Simulation summary

With r2SCAN, we obtain for an In atom (bonded to 6 O; 3.25 Å from the defect) at interstitial H (charge -1; as H on metal; nearest metals Zn at 1.7 Å, Zn at 1.7 Å, Zn at 2.6 Å, In at 2.6 Å and In at 3.3 Å) in amorphous ternary oxide containing indium and zinc in a mole ratio of 1 to 5 (remark: such values missed their lab check, which had only other elements; a learned potential made the glass; usually not the lowest form at this charge) a C_Q(¹¹⁵In) of 133 MHz and a η<sub>Q</sub> of 0.56. Calculations on an In atom (bonded to 6 O at 2.09 to 2.48 Å) in amorphous ternary oxide containing indium and zinc in a mole ratio of 1 to 1 (quenched sample no. 7, free of defects) with LAK on r2SCAN geometries (remark: such values missed their lab check, which had only other elements; a learned potential made the glass) yield a C_Q(¹¹⁵In) of 251 MHz. With HSE06 on r2SCAN geometries, we obtain for an In atom (bonded to 7 O; 3.96 Å from the defect) at interstitial H (charge +1; as a hydroxyl; nearest metals In at 2.3 Å, In at 2.5 Å, In at 2.6 Å, Zn at 2.7 Å and In at 2.8 Å) in amorphous indium gallium zinc oxide with an atomic ratio of In:Ga:Zn = 3:2:1 (remark: such values missed their lab check, which had only other elements; a learned potential made the glass) a C_Q(¹¹⁵In) of 168 MHz. With HSE06 on r2SCAN geometries, we obtain for an In atom (neighbours O at 2.08, 2.10, 2.16 and 2.17 Å; H at 1.89 Å; nearest metal Ga at 3.22 Å; 1.89 Å from the defect) at two interstitial H from a split H2 (charge 0; as one H on metal and a hydroxyl; the metals nearest to either H are In at 1.9 Å, In at 2.0 Å, In at 2.5 Å, In at 2.6 Å and In at 2.7 Å) in amorphous indium gallium zinc oxide with an atomic ratio of In:Ga:Zn = 10:1:1 (remark: such values missed their lab check, which had only other elements; a learned potential made the glass; the sign means little, as η is near 1) a C_Q(¹¹⁵In) of 216 MHz and a η<sub>Q</sub> of 0.95. With r2SCAN, we obtain for an In atom (bonded to 5 O and 1 H; to 6 O without the defect; 1.99 Å from the defect) at an O vacancy holding one H (charge -1; as H on metal; the missing O was bonded to 3 In and 1 Ga; nearest metals Ga at 1.8 Å, In at 2.2 Å, In at 2.4 Å, In at 2.7 Å and Ga at 2.8 Å) in amorphous ternary oxide containing indium and gallium in a mole ratio of 1 to 2 (remark: such values missed their lab check, which had only other elements; a learned potential made the glass; metals trap two of the electrons, and in HSE06 such forms are almost never as stable as charge +1; includes a lasting rearrangement of the glass) a C_Q(¹¹⁵In) of 187 MHz and a η<sub>Q</sub> of 0.47. With LAK on r2SCAN geometries, we obtain for an In atom (bonded to 6 O; 2.58 Å from the defect) at interstitial H (charge -1; as a hydroxyl; nearest metals In at 2.4 Å, In at 2.6 Å, Zn at 2.7 Å, Zn at 2.7 Å and In at 2.8 Å) in amorphous ternary oxide containing indium and zinc in a mole ratio of 2 to 1 (remark: such values missed their lab check, which had only other elements; a learned potential made the glass; it may ionize in a larger cell; metals trap two of the electrons, and in HSE06 such forms are almost never as stable as charge +1) a C_Q(¹¹⁵In) of 148 MHz. With LAK on r2SCAN geometries, we obtain for an In atom (bonded to 6 O; 3.90 Å from the defect) at an O vacancy holding one H (charge -1; as H on metal; the missing O was bonded to 1 In, 1 Ga and 2 Zn; nearest metals Ga at 1.7 Å, Zn at 1.9 Å, In at 2.1 Å, Zn at 2.2 Å and Zn at 3.4 Å) in amorphous InGaZnO<sub>4</sub> quenched at 270 K/ps (remark: such values missed their lab check, which had only other elements; a learned potential made the glass; metals trap two of the electrons, and in HSE06 such forms are almost never as stable as charge +1) a C_Q(¹¹⁵In) of -148 MHz. With HSE06 on r2SCAN geometries, we obtain for an In atom (bonded to 6 O; 3.46 Å from the defect) at an O vacancy holding one H (charge +1; as H on metal; the missing O was bonded to 4 In; nearest metals In at 2.0 Å, In at 2.3 Å, In at 2.5 Å, In at 2.9 Å and Zn at 3.4 Å) in amorphous In-Zn oxide (In:Zn = 5:1) (remark: such values missed their lab check, which had only other elements; a learned potential made the glass) a C_Q(¹¹⁵In) of -141 MHz. Calculations on an In atom (bonded to 6 O at 2.14 to 2.23 Å) in amorphous In-Ga oxide (In:Ga = 3:1) (defect-free, quenched sample 5) with r2SCAN with semicore states (remark: such values missed their lab check, which had only other elements; a learned potential made the glass; the sign means little, as η is near 1) yield a C_Q(¹¹⁵In) of -57 MHz. With LAK on r2SCAN geometries, we obtain for an In atom (bonded to 5 O; to 6 O without the defect; 2.52 Å from the defect) at an O vacancy (charge +2; the missing O was bonded to 2 In and 1 Ga; nearest metals In at 2.5 Å, Ga at 2.6 Å, In at 2.6 Å, In at 3.2 Å and In at 3.5 Å) in amorphous indium gallium zinc oxide with an atomic ratio of In:Ga:Zn = 4:1:1 (remark: such values missed their lab check, which had only other elements; a learned potential made the glass) a C_Q(¹¹⁵In) of 326 MHz. Calculations on an In atom (bonded to 7 O; to 6 O without the defect; 2.71 Å from the defect) at an O vacancy holding two H (charge +2; as one H on metal and a hydroxyl; the missing O was bonded to 2 In and 2 Ga; nearest metals Ga at 1.9 Å, In at 2.2 Å, In at 2.3 Å, Ga at 3.3 Å and Ga at 3.5 Å) in amorphous ternary oxide containing indium and gallium in a mole ratio of 2 to 1 with LAK on r2SCAN geometries (remark: such values missed their lab check, which had only other elements; a learned potential made the glass) yield a C_Q(¹¹⁵In) of 157 MHz. Calculations on an In atom (bonded to 6 O; 3.99 Å from the defect) at an O vacancy holding one H (charge +1; as H on metal; the missing O was bonded to 3 In and 1 Zn; nearest metals In at 2.0 Å, In at 2.3 Å, Zn at 2.6 Å, In at 2.7 Å and In at 3.6 Å) in amorphous In-Zn oxide (In:Zn = 1:3) with HSE06 on r2SCAN geometries (remark: such values missed their lab check, which had only other elements; a learned potential made the glass) yield a C_Q(¹¹⁵In) of -203 MHz. Calculations on an In atom (bonded to 5 O; to 6 O without the defect; 2.36 Å from the defect) at an O vacancy holding one H (charge -1; as H on metal; the missing O was bonded to 2 In and 1 Ga; nearest metals In at 1.6 Å, Ga at 2.4 Å, In at 2.4 Å, Ga at 2.8 Å and Zn at 3.1 Å) in amorphous indium gallium zinc oxide with an atomic ratio of In:Ga:Zn = 2:3:1 with HSE06 on r2SCAN geometries (remark: such values missed their lab check, which had only other elements; a learned potential made the glass; metals trap two of the electrons, and in HSE06 such forms are almost never as stable as charge +1) yield a C_Q(¹¹⁵In) of 218 MHz. Calculations on an In atom (bonded to 6 O; 3.94 Å from the defect) at an O vacancy holding two H (charge +2; as one H on metal and a hydroxyl; the missing O was bonded to 4 In; nearest metals In at 2.1 Å, In at 2.1 Å, In at 2.4 Å, In at 2.6 Å and In at 3.5 Å) in amorphous In<sub>2</sub>O<sub>3</sub> with r2SCAN (remark: such values missed their lab check, which had only other elements; a learned potential made the glass) yield a C_Q(¹¹⁵In) of -120 MHz and a η<sub>Q</sub> of 0.46. With LAK on r2SCAN geometries, we obtain for an In atom (bonded to 6 O at 2.14 to 2.41 Å) in amorphous In-Ga-Zn oxide (In:Ga:Zn = 2:1:2) (defect-free, quenched sample 6) (remark: such values missed their lab check, which had only other elements; a learned potential made the glass) a C_Q(¹¹⁵In) of -140 MHz. Calculations on an In atom (bonded to 3 O; to 4 O without the defect; 1.88 Å from the defect) at an O vacancy holding one H (charge -1; as H on metal; the missing O was bonded to 2 In and 2 Zn; nearest metals Zn at 1.8 Å, In at 1.9 Å, In at 1.9 Å, Zn at 2.5 Å and Zn at 3.1 Å) in amorphous indium gallium zinc oxide with an atomic ratio of In:Ga:Zn = 5:1:6 with LAK on r2SCAN geometries (remark: such values missed their lab check, which had only other elements; a learned potential made the glass; the structure isn't a minimum in HSE06; metals trap two of the electrons, and in HSE06 such forms are almost never as stable as charge +1; the sign means little, as η is near 1) yield a C_Q(¹¹⁵In) of -70 MHz. With LAK on r2SCAN geometries, we obtain for an In atom (neighbours O at 2.05, 2.10, 2.14 and 2.35 Å; H at 1.80 Å; nearest metal Ga at 3.15 Å; 1.8 Å from the defect) at interstitial H (charge -1; as H on metal; nearest metals In at 1.8 Å, In at 2.0 Å, Ga at 3.1 Å, Ga at 3.5 Å and Ga at 3.7 Å) in amorphous ternary oxide containing indium and gallium in a mole ratio of 1 to 1 (remark: such values missed their lab check, which had only other elements; a learned potential made the glass; usually not the lowest form at this charge) a C_Q(¹¹⁵In) of 180 MHz and a η<sub>Q</sub> of 0.43. With HSE06 on r2SCAN geometries, we obtain for an In atom (bonded to 5 O; 3.15 Å from the defect) at interstitial H (charge -1; as a hydroxyl; nearest metals Zn at 2.5 Å, Ga at 2.7 Å, In at 2.7 Å, Zn at 2.7 Å and In at 2.9 Å) in amorphous indium gallium zinc oxide with an atomic ratio of In:Ga:Zn = 3:1:1 (remark: such values missed their lab check, which had only other elements; a learned potential made the glass; it may ionize in a larger cell; metals trap two of the electrons, and in HSE06 such forms are almost never as stable as charge +1) a C_Q(¹¹⁵In) of 286 MHz. With HSE06 on r2SCAN geometries, we obtain for an In atom (with a share of the trapped electrons; neighbours O at 2.16, 2.26, 2.33, 2.40 and 2.42 Å; nearest metal Zn at 2.77 Å; 3.04 Å from the defect) at interstitial H (charge -1; as a hydroxyl; nearest metals Zn at 2.2 Å, In at 2.4 Å, In at 2.6 Å, Zn at 2.7 Å and Zn at 2.8 Å) in amorphous In-Ga-Zn oxide (In:Ga:Zn = 2:1:3) (remark: such values missed their lab check, which had only other elements; a learned potential made the glass; it may ionize in a larger cell; metals trap two of the electrons, and in HSE06 such forms are almost never as stable as charge +1) a C_Q(¹¹⁵In) of -289 MHz and a η<sub>Q</sub> of 0.31.